Computed values

1. GeSi6C in R3m, Ga substitutional on Ge, substitution level 1/4: LDA DOS near E_F (about ±0.4 eV) 0.126 states/eV per atom
2. B20 PtAl in P213, Mg substituting for Al, 6.25% Mg: r2SCAN+SOC DOS near E_F (about ±0.4 eV) 0.260 states/eV per atom
3. cobalt chromium arsenide (CoCrAs2) in Pmn21: PBEsol B_0 148 GPa
4. V-Al compound V15Al in Pm-3m, neutral missing vanadium atom (site 3 of 4), Al-rich environment, 32 atoms per supercell: r2SCAN+rVV10 formation energy E_f 2.85 eV
5. Sr-Cu-Ga compound Sr2CuGa in R3m: HSE06 calculated band gap 0.00 eV
6. wolframite-type nickel molybdate, La substitutional on Mo, substitution level 1/4: r²SCAN (remark: not the ground state) total spin magnetic moment of the cell 5 μ_B, largest local magnetic moment (spin contribution) 1.634 μ_B
7. Hf-Re-W-Pt compound Hf6ReW2Pt3 in Cmmm: r²SCAN heat of formation -0.65 eV atom⁻¹
8. MgSbSe2Br in C2/m, (010) surface, 7.9 Å film: SevenNet-0 (machine-learned potential) surface formation energy 0.28 J/m^2
9. Mg-Cu-Zn compound Mg4CuZn in I422, (1 0 0) face, 6.5 Å thin film: HSE12s E_vac − E_F 3.39 eV
10. zirconium titanium nitride (Zr2TiN3) in P-62c: HSE12 calculated band gap 0.00 eV
11. Co-Cu-Al compound CoCu6Al in Pmmm, Fe substitutional on Co, substitution level 1/4: BEEF-vdW DOS near E_F (about ±0.4 eV) 0.510 states/eV per atom, spin polarization P close to the Fermi level -2.43 %, total spin magnetic moment of the cell 0.776 μ_B, largest local magnetic moment (spin contribution) 2.591 μ_B
12. Mg-Y-Zr compound Mg6Y2Zr in P6/mmm, neutral missing Mg atom, 27-atom host supercell: PBEsol DOS near E_F (about ±0.4 eV) 0.878 states/eV per atom
13. SiSe (silicon monoselenide) in Cmc21, 2D form, 1L: LDA electron affinity (EA) 4.08 eV
14. cesium rhodium oxide (Cs4RhO4) in I4/m, (1 0 0) face, 17.2 Å thin film: r2SCAN+D3(BJ) (remark: not the ground state) VBM depth below vacuum 1.94 eV
15. Pd-Fe compound PdFe6 in C2/m: PBEsol crystallographic density D_x 8.889 g/cm3, average nearest-neighbor distance ⟨d_NN⟩ 2.447 Å, lattice parameter along the a axis 9.084 Å, unit cell dimension b 2.854 Å, cell length c 6.428 Å, β (conventional cell) 98.26 deg
16. NbBC in P-6m2: PET-OMAD-S (machine-learned potential) θ_D from elastic constants 777.0 K
17. ThOI2 in R3m, neutral missing I atom (site 2 of 2), 28-atom host supercell: rMS-RPBEl (remark: doubtful) total spin magnetic moment of the cell 0.498 μ_B, largest local magnetic moment (spin contribution) 0.061 μ_B
18. FePtPdCu in I-4m2: r²SCAN DOS near E_F (about ±0.4 eV) 0.403 states/eV per atom, spin polarization P close to the Fermi level -39.58 %, largest local magnetic moment (spin contribution) 3.467 μ_B
19. CaWO4 (calcium tungstate) in I41/amd: PBEsol heat of formation -2.65 eV atom⁻¹ [experimental value: CaWO4 (I41/a): formation enthalpy = -1645.2 kJ/mol (single crystal, 298 K)]
20. Ti-V compound TiV5, thin film exposing the (110) face, thickness ≈ 14 Å, indexed as {211} in the underlying cubic cell, Nb substituted for the outermost V: HSE06 E_vac − E_F 3.52 eV
21. HfPtSe2Te2, sheet: HSE06 (remark: doubtful) VBM depth below vacuum 5.31 eV
22. Sc-Au-Al compound ScAuAl in P-62c, Pd substitutional on Au (next to 6 Al and 3 Sc), substitution level 1/12: HSE06 substitution energy -1.07 eV
23. NbW3MoC5 in P3m1, neutral Mo vacancy, 40-atom cell: SG4 DOS near E_F (about ±0.4 eV) 0.312 states/eV per atom
24. WMoNb2V4Te16 in Amm2: rVV10 magnetization M 0.15 Bohr magnetons per atom